DFT results

Formula & Case & Theory & Remark & Harmonic vibrational frequency [1/cm] & Harmonic frequency of the deuterated isotopologue (D replacing H) [1/cm] \\
\hline
bare Rh(111) & band of the antisymmetric deformation of CH3 bonded to two Rh (the higher in wavenumber of 2 such; one mode per cell) at the reacting site after the step OMe* → O* + CH3* (earlier: OMe is adsorbed alone), 1.0 nm² cell & r2SCAN+rVV10 & such values missed their lab check in r2SCAN+rVV10; the product may have lower forms & 1430 & 1035 \\